Calculated properties

r2SCAN+D3(BJ) predicts that AuPS2 (Pm, #6) has a formation enthalpy of -0.2 eV/atom.